lithium indium fluoride (LiInF$_{3}$), film with its surfaces parallel to the (001) planes, ~13 Å thick, indexed on the ordered crystal's axes, outermost In replaced by Tl by PBEsol -> average DOS within approximately ±0.2 eV of the Fermi level 0.226 states/eV per atom
intermetallic Nb$_{4}$Ru$_{5}$Ir (P-1) by r2SCAN -> calculated energy gap 0.00 eV
HfNb5C4 (P-1), neutral Hf interstitial, 30-atom cell, from the pure elements by PET-OMAD-S (machine-learned potential) (remark: doubtful: a label or description may not fit the structure that was computed) -> formation enthalpy 5.29 eV
In$_{4}$Se$_{3}$S$_{2}$ (C2/m) by PBEsol -> ΔE$_{f}$ -0.50 eV per atom
famatinite Cu$_{3}$SbS$_{4}$ (I-42m), aluminum substituting for antimony, on 1 of 4 sublattice sites by PET-OMat-S (machine-learned potential) -> substitution energy -2.33 eV
CaMgAuAl (C2/m), (100) surface, 10.3 Å film by HSE06 -> calculated energy gap 0.00 eV
intermetallic Sc$_{5}$Au$_{4}$In (P4/mmm) by PBEsol -> bulk modulus 104 GPa
Hf2Se3Te (Pm), Bi substituting for Se (site 2 of 3), 1 in 12 by LDA (remark: doubtful: it includes the strain energy of another functional's geometry) -> substitution energy 2.56 eV